Computed values

1. clean Cu(111), reaction [C8H17O3P]H* + Hf(NMe2)4 → [C8H17O3P]Hf(NMe2)3* + HNMe2 (Hf(NMe2)4 = tetrakis(dimethylamido)hafnium) at a full inhibitor layer of octylphosphonic acid (bound by OctPO3H2 → PC8H18O3* + ½ H2; 5.4 per nm²), 1.48 nm² cell: optB88-vdW//r2SCAN+rVV10 (remark: not checked against measurements; from a constrained structure, not a true saddle) ΔE_TS (vs. separated reactants) 9.09 eV, activation barrier from the adsorbed state 9.84 eV
2. bare TiN(100), reaction Ru(cymene)(chd) → Ru(chd)* + cymene* (Ru(cymene)(chd) = (1,3-cyclohexadiene)(p-cymene)ruthenium) at a full inhibitor layer of bis(dimethylamino)dimethylsilane (bound by SiMe2(NMe2)2 → SiC4H12N* + C2H6N*; 1.1 per nm²), less one molecule per cell,, 1.78 nm² cell: optB88-vdW//r2SCAN+rVV10 (remark: not checked against measurements; from a constrained structure, not a true saddle) ΔE_TS (vs. separated reactants) 0.83 eV, activation barrier from the adsorbed state 2.32 eV
3. bare Ru(0001), bis(ethylcyclopentadienyl)ruthenium adsorbed on a full inhibitor layer of 1,3-diisopropylimidazol-2-ylidene (bound by IiPr → C9H15N2* + ½ H2; 1.9 per nm²), less one molecule per cell,, 1.57 nm² cell, gas at 10 Pa: transition-state theory on r2SCAN+rVV10 (remark: not checked against measurements; with estimated vibrations) log10 θ_eq of the intact molecule at 250 °C, neglecting reactions -4.1
4. clean W(110), WF6 adsorbed on a full inhibitor layer of bis(dimethylamino)dimethylsilane (bound by SiMe2(NMe2)2 → SiC4H12N* + C2H6N*; 1.3 per nm²), less one molecule per cell,, 1.48 nm² cell: r2SCAN+rVV10 (remark: not checked against measurements) energy of molecular adsorption, with negative values meaning bound -2.96 eV